First-principles data

mBEEF predicts that Mg4ZnSeTe4 (R3m, No. 160) (remark: doubtful: it includes the strain energy of another functional's geometry) has a formation energy per atom of -1.0 eV atom⁻¹.
MACE-MPA-0+D3(BJ) (machine-learned potential) gives C6H6N2O2Te (P-1) a cell volume per atom of 12 Å³ per atom.
HSE06 predicts that La2C2As4ClF (Pm, No. 6) has a calculated VBM–CBM gap of 0.7 eV.
SevenNet-0 (machine-learned potential) predicts that BaScB2O6 (R-3, No. 148) has a min. optical phonon freq. at Γ (imag. as negative) of 61.34 cm⁻¹.